Simulation summary

DFT (PBEsol) run on calcium silicon nitride (I-42d, #122), at 15 GPa (remark: without LO-TO splitting) finished: highest phonon wavenumber at q = 0 (without LO–TO splitting) = 970 cm-1
PET-OMAD-S (machine-learned potential) run on hafnium diphosphide (P6/mmm, #191) finished: minimum optical phonon frequency ω_min at the Γ point (imaginary modes negative) = 75.06 cm-1
r²SCAN+SOC run on intermetallic HfAl7 (Fm-3m, #225) finished: average volume per atom = 17 Å³/atom
DFT (PBEsol) run on BaSrY2Se6 (barium strontium yttrium selenide) (Cm, #8) finished: average volume per atom = 31 Å³/atom